With rev-vdW-DF2, we obtain for HCOO adsorbed on Ru(0001) precovered with 1.3 dmpd per nm² (1.59 nm² cell, dmpd: 2,4-dimethylpentadienyl) a shortest interfacial O–Ru bond, adsorbate O to surface Ru of 2.14 angstrom, an O-C bond length of the adsorbed species of 1.27 angstrom and a C-H bond length of the adsorbed species of 1.11 angstrom.